First-principles data

formula; space group; theory; result; expt.
Na2BaSnTe4; I-42m; r²SCAN+rVV10; "mass density 5.06 g/cm3; energy above the convex hull of competing phases -7 meV per atom; cohesive energy per atom 3.31 eV/atom"; -
RaNiSi (radium nickel silicide); Pnma, orthorhombic; r2SCAN; "mass density 6.60 g/cm3; cohesive energy per atom 4.02 eV/atom; density of states at the Fermi level 0.659 per eV per atom"; -
In2AlTeI3; P21; r²SCAN+rVV10; "mass density 4.71 g/cm3; energy above the convex hull of competing phases 58 meV per atom; cohesive energy per atom 2.79 eV/atom"; -
Sr2BiTaO6; R3; r2SCAN; "mass density 7.29 g/cm3; cohesive energy per atom 5.84 eV/atom"; -
SrAlH4Cl; P3m1; r2SCAN; "mass density 2.58 g/cm3; energy above the convex hull of competing phases 20 meV per atom; cohesive energy per atom 3.11 eV/atom"; -
CsPt2P2 (cesium platinum phosphide); C2/m, monoclinic; r2SCAN; "mass density 7.86 g/cm3; cohesive energy per atom 4.42 eV/atom; density of states at the Fermi level 0.281 per eV per atom"; -
Al2V2Re2O15 (aluminum vanadium rhenium oxide); R-3, rhombohedral; r2SCAN; "mass density 3.90 g/cm3; energy above the convex hull of competing phases -4 meV per atom; cohesive energy per atom 5.89 eV/atom"; -
PrCoSi; P4/nmm; r2SCAN; "mass density 6.47 g/cm3; energy above the convex hull of competing phases -62 meV per atom; density of states at the Fermi level 0.31 per eV per atom"; -
intermetallic Mg3Zr; Fm-3m, cubic; r2SCAN; "mass density 3.15 g/cm3; energy above the convex hull of competing phases 119 meV per atom; cohesive energy per atom 2.60 eV/atom; density of states at the Fermi level 0.44 per eV per atom"; -
Ca2SnSe4 (calcium tin selenide); Fd-3m, cubic; r2SCAN; "mass density 4.22 g/cm3; energy above the convex hull of competing phases 114 meV per atom; cohesive energy per atom 3.90 eV/atom"; -
MnFeCo4Ge2 (manganese iron cobalt germanide); P4/mmm, tetragonal; r2SCAN; "mass density 8.86 g/cm3; energy above the convex hull of competing phases -16 meV per atom; cohesive energy per atom 4.56 eV/atom; density of states at the Fermi level 0.20 per eV per atom"; -
intermetallic Au5Ga; P63/mcm, hexagonal; r2SCAN; "mass density 16.89 g/cm3; energy above the convex hull of competing phases 44 meV per atom; cohesive energy per atom 3.36 eV/atom; density of states at the Fermi level 0.24 per eV per atom"; -
Ba3P2 (barium phosphide); R-3c, rhombohedral; r²SCAN+rVV10; "mass density 3.86 g/cm3; energy above the convex hull of competing phases 69 meV per atom; cohesive energy per atom 3.94 eV/atom"; -
intermetallic TbAl2; Fd-3m, cubic; BEEF-vdW; "mass density 5.80 g/cm3; density of states at the Fermi level 0.80 per eV per atom"; density 5.807 g/cm³ (X-ray density)
layered antiperovskite Li7O2Br3; I4/mmm, tetragonal; r2SCAN; "mass density 3.18 g/cm3; energy above the convex hull of competing phases 23 meV per atom; cohesive energy per atom 3.57 eV/atom"; -
AcI2 (actinium iodide); P-3m1, trigonal; r²SCAN+rVV10; "mass density 6.28 g/cm3; energy above the convex hull of competing phases 109 meV per atom; cohesive energy per atom 3.78 eV/atom; density of states at the Fermi level 0.62 per eV per atom"; -